First-principles data

When ZnBi2O6 in C2 is calculated with PBEsol, the mean Bi-site bond distance (CN = 2) is 2.092 Å.
We ran HSE06 on monoclinic CsRbAgBi intermetallic in P2_1/m and found that its mean Bi-site bond distance (CN = 2) is 2.791 Å.
When Be2Sn2P3Bi in C2 is calculated with r²SCAN, the mean Bi-site bond distance (CN = 2) is 2.505 Å.